First-principles data

TASK predicts that Hf2Ni2Sn (P4/mbm) (remark: not checked against measurements; the lattice has imaginary phonons at 295 K in one or more functionals) has a specific Sharvin conductance, (001) plane of 0.703 ×10¹⁵ S/m², a specific Sharvin conductance, (100) plane of 0.242 ×10¹⁵ S/m², a specific Sharvin conductance, (110) plane of 0.234 ×10¹⁵ S/m², a specific Sharvin conductance, (101) plane of 0.650 ×10¹⁵ S/m², a specific Sharvin conductance, (111) plane of 0.609 ×10¹⁵ S/m² and a mean ballistic G/A, averaged over all planes of 0.437 ×10¹⁵ S/m².
RPBE + transition-state theory with a kT/h prefactor gives a Ga DB (As_2O back-bonded) near Al$_2$O$_3$/GaAs(001) with Ga termination (0.5 Å into the GaAs from interface 2, the lower cation-terminated (001) face of GaAs against Al2O3, total charge 0, reaction: Ga• + H2O → Ga-OH + H) (remark: one path at one site in one model; the released atom ends up bonded, not free; the products have a lower arrangement; not checked against measurements) a log10 of the reverse-reaction rate per second with zero-point vibrational energy correction, 125 °C of 10.0 and a log10 of the reverse-reaction rate per second with zero-point vibrational energy correction, 400 °C of 11.4.
rev-vdW-DF2 predicts that decomposition of adsorbed RuH(PF$_2$)$_2$(PF$_3$) to adsorbed RuH(PF$_2$)$_2$ and adsorbed PF$_3$ on the Ru(0001) surface (remark: this method missed its lab check; only an estimate, as no saddle converged) has a barrier height from the adsorbed reactant to the transition state of 1.32 eV.
r2SCAN predicts that interstitial Fe in α-quartz SiO2 (P3221) (net spin 3 μB at charge -1 and 2 μB at charge -2, in a metastable form at charge -2) (remark: one vibration describes it poorly; the carrier changes its orbital on the way; such barriers missed their lab check, and real ones can be far lower) has a classical activation energy for electron capture at charge -1, from the CC diagram of 0.90 eV.
B2GP-PLYP-D3(BJ)//ωB97X-D3(BJ) gives the gas-phase bond fission of GeI$_3$ yielding GeI$_2$ + I (remark: not checked against measurements) a bond strength (BDE, 0 K) of 1.11 eV.
LAK on r²SCAN geometries gives a Ga atom (bonded to 4 O; 2.77 Å from the defect) at interstitial H (charge -1; as H on metal; nearest metals In at 1.8 Å, Zn at 1.8 Å, Ga at 2.8 Å, In at 2.9 Å and Zn at 3.0 Å) in amorphous oxide with a metal composition of In:Ga:Zn = 4:2:3 (remark: such values missed their lab check; a learned potential made the glass; usually not the lowest form at this charge) a ⁷¹Ga QCC (C_Q) of -23.3 MHz.
ωB97M-V//PBE0-D3(BJ) gives the gas-phase reaction Mo2O2Cl8 → 2 MoOCl4 (remark: not checked against measurements) a ΔH$_{diss}$ at 298 K of 39.5 kJ/mol.
HSE06 on r²SCAN geometries gives an O atom (bonded to 3 In; 2.85 Å from the defect) at an O vacancy holding two H (charge 0; as two H on metals; the missing O was bonded to 1 In, 1 Ga and 1 Zn; nearest metals Ga at 1.9 Å, Zn at 2.3 Å, In at 2.5 Å, Ga at 2.8 Å and Ga at 3.1 Å) in amorphous InGaZnO4 (remark: such values missed their lab check; a learned potential made the glass; includes a lasting rearrangement of the glass) a ¹⁷O quadrupolar coupling constant C_Q of 4.20 MHz.
RPBE-D3//r²SCAN+rVV10 gives CoCp2 adsorbed on Si(111), with one H on each top Si atom (coverage 0.87 per nm², intact) (remark: not checked against measurements; the gap nearly closes, so it's sensitive to the cell and method) an E$_{slab}$+ads − E$_{slab}$ − E$_{ads}$,free of -0.46 eV.
DD-RSH-CAM predicts that the point defect Si$_{O}$ in monoclinic zirconium oxide (on the 4e site with 3 Zr + 1 O neighbours at a mean 2.21 Å) has a nearest-neighbour distance d$_{NN}$ of Si (neighbour: O), charge +6 of 1.60 Å, a displacement of Si from the lattice site in charge state +6 of 2.47 Å, a nearest-neighbour distance d$_{NN}$ of Si (neighbour: O), charge +4 of 1.65 Å, a displacement of Si from the lattice site in charge state +4 of 1.33 Å, a nearest-neighbour distance d$_{NN}$ of Si (neighbour: O), charge +2 of 1.69 Å and a displacement of Si from the lattice site in charge state +2 of 1.43 Å.
r²SCAN+rVV10//rev-vdW-DF2 predicts that the reaction CNH2* → NH2* + C* on Al-terminated γ-TiAl(110) (remark: the same calculation in rev-vdW-DF2 missed its lab check; the slab's lower magnetic state isn't used) has a barrier height from the adsorbed reactant to the transition state of 0.73 eV.
ωB97M-V//ωB97X-D3(BJ) predicts that the gas-phase fragmentation of the rearranged CFClI$_2$⁺ cation to CFClI⁺ and atomic iodine (remark: not checked against measurements) has a D(0 K) of 0.26 eV.